compound; system; functional; remark; ΔQ relative to Pd self-diffusion (ΔEm − Eb, vacancy mechanism, Eb > 0 for attraction) [eV]
substitutional tungsten on an palladium site in a-Pd78Cu6Si16; averaged over sites; DFT (r2SCAN); "this method missed its lab check; a learned potential made the glass; some hops differ from the host atom's; sites were chosen for an easy hop of the host's atom"; 0.28
substitutional ruthenium on an palladium site in a-Pd80Si20; averaged over sites; DFT (r2SCAN); "this method missed its lab check; a learned potential made the glass; the electronic state varies in some hops; other atoms move most in some hops; some hops don't start from their lowest state; some hops differ from the host atom's; only 2 sites gave a value; sites were chosen for an easy hop of the host's atom"; 0.05